{"compound": "hydroxylated m-HfO2(-111) with 2.3 terminal and 2.3 bridging OH groups per nm²", "system": "band of the O-H stretch of hydrogen-bonded OH bonded to two Hf (one mode per cell) at the reacting site before the step OH* + CF3COOH → O2CCF3* + H2O, cell area 1.3 nm²", "method": "r2SCAN+rVV10", "remark": "such values missed their lab check in r2SCAN+rVV10; rough for a hydrogen-bonded group", "ν_anh (Morse estimate) [cm^-1]": 2813}
{"compound": "AlN(10-10), with one NH2 on each top Al and one H on each top N", "system": "band of the antisymmetric N-H stretch of weakly hydrogen-bonded NH2 bonded to Al (6 modes per cell) at the reacting site before the step N-H* + MoO2Cl2 → N-MoO2Cl* + HCl, 0.9 nm² cell", "method": "r2SCAN+rVV10", "remark": "rough for a hydrogen-bonded group", "ν_anh (Morse estimate) [cm^-1]": 3395}
{"compound": "amorphous SiO2 with 4.1 OH per nm²", "system": "band of the O-H stretch of hydrogen-bonded OH bonded to Si (the higher in wavenumber of 2 such; 2 modes per cell) at the reacting site after the step O-SiHCl2* + H2O → O-SiHCl(OH)* + HCl (earlier: SiHCl3 binds at O-H and loses Cl as HCl), 1.5 nm² cell", "method": "r2SCAN+rVV10", "remark": "such values missed their lab check in r2SCAN+rVV10; one small patch, and a learned potential made the glass; the product may have lower forms; rough for a hydrogen-bonded group", "ν_anh (Morse estimate) [cm^-1]": 3238}
{"compound": "hydroxylated α-Al2O3(0001) with a bridging OH density of 15.3 nm⁻²", "system": "band of the O-H stretch of hydrogen-bonded OH bonded to two Al (7 modes per cell), cell area 1.4 nm²", "method": "r2SCAN+rVV10", "remark": "such values missed their lab check in r2SCAN+rVV10; rough for a hydrogen-bonded group", "ν_anh (Morse estimate) [cm^-1]": 3369}
{"compound": "β-Si3N4(0001) with 6.0 NH2 and 6.0 NH per nm²", "system": "band of the N-H stretch of weakly hydrogen-bonded NH bonded to two Si (mixed with the antisymmetric N-H stretch of NH2 bonded to Hf and Si; one mode per cell) at the reacting site after the step N-H* + Hf(NMe2)4 → N-Hf(NMe2)3* + HNMe2, 1.5 nm² cell", "method": "r2SCAN+rVV10", "remark": "such values missed their lab check in r2SCAN+rVV10; the product may have lower forms; rough for a hydrogen-bonded group", "ν_anh (Morse estimate) [cm^-1]": 3358}
{"compound": "NH2/H-terminated GaN(10-10) (one NH2 on each surface Ga, one H on each surface N)", "system": "band of the antisymmetric N-H stretch of weakly hydrogen-bonded NH2 bonded to Ga (6 modes per cell), cell area 1.0 nm²", "method": "r2SCAN+rVV10", "remark": "rough for a hydrogen-bonded group", "ν_anh (Morse estimate) [cm^-1]": 3351}